Calculated properties

When Y(SH)3 (P6_3/m) is calculated with r2SCAN, the closest H–S contact distance is 1.34 Å and the closest Y–S contact distance is 2.87 Å.